| compound | symmetry | functional | magnetization M [μB/atom] |
|---|---|---|---|
| Ba₃Sb₂ | R3̄c, no. 167 | r2SCAN+rVV10 | 0.00 |